Calculated properties

At the r2SCAN meta-GGA level, Ga12Al6Sn in R-3m shows a resistivity times mean free path along worst axis of 12.6 ×10⁻¹⁶ Ω m².

According to r2SCAN meta-GGA, Ta4FeZn in P4/mcc has a mean Bader basin volume (Ta) of 16.8 Å³, a mean Bader basin volume (Fe) of 14.5 Å³ and a mean Bader basin volume (Zn) of 15.5 Å³.

At the r²SCAN+U level, PbCo(SeO3)2 in Pna21 shows a computed least direct gap of 3.33 eV and a computed band gap with spin-orbit coupling of 2.89 eV.

At the r2SCAN meta-GGA level, Ba2Pd6PtSb in C2/m shows a unscreened plasma energy of free electrons of 2.67 eV, a least unscreened plasma energy over polarisations of 2.44 eV, a plasmonic quality −ε1/ε2 at 633 nm of 0.01, a sunlight absorbed by an opaque piece of 46 %, a daylight through a 10 nm film of 26 % and a width of hyperbolic range of 0.00 eV.

At the r2SCAN meta-GGA level, SrMg2In3 in Cmcm shows a states at the Fermi level of 0.33 per eV per atom.

According to r2SCAN meta-GGA, SrLaCuSi3 in Fmmm has a wavelength (dip in reflectance) of 460 nm and a reflectance (dip in reflectance) of 41 %.

At the r2SCAN meta-GGA level, EuGe3 in P63/mmc shows a net moment of 0.00 μB per atom.

At the r²SCAN+SOC level, molybdenum(VI) oxide in P6/mmm shows a valence spin splitting of 0.00 meV, a valence spin splitting coefficient α of 0.00 eV Å, a conduction spin splitting of 0.00 meV and a conduction spin splitting coefficient α of 0.00 eV Å.

According to r2SCAN meta-GGA, Ti4RhC2S in P-6m2 has a field gradient Vzz (Rh) of 15.6 ×10²¹ V/m², a field gradient's asymmetry (Rh) of 0.00, a field gradient Vzz (C) of 0.30 ×10²¹ V/m², a field gradient's asymmetry (C) of 0.00, a field gradient Vzz (S) of 2.90 ×10²¹ V/m² and a field gradient's asymmetry (S) of 0.00.

At the r2SCAN meta-GGA level, KSr2NpO5 in Immm shows an electron density of states mass of 25 m_e, an effective density of conduction states at 300 K of 3.2e+21 per cm³, a distance to the next conduction band of its spin of 0.00 eV, a hole density of states mass of 18 m_e, an effective density of valence states at 300 K of 1.9e+21 per cm³ and a distance to the next valence band of its spin of 0.51 eV.

At the r²SCAN+rVV10 shifted to the HSE06 gap level, KTcH2Br8 in P-1 shows a refractive index at long wavelengths of 2.09, an electronic permittivity of 4.35, a refractive index at 589 nm of 2.31, a birefringence at long wavelengths of 0.360, a birefringence at 589 nm of 0.651 and an onset of direct absorption at 1 per μm of 1.40 eV.

According to r2SCAN meta-GGA, TiNi9Ga2 in P4/mmm (remark: metallic, and in good metals electrons carry most of the heat) has a bulk over shear modulus of 2.15, a longitudinal sound speed of 6.16 km/s, a transverse sound speed of 3.30 km/s, a mean sound speed of 3.68 km/s, a Debye temperature of 491 K and a minimum lattice thermal conductivity of 1.4 W/(m K).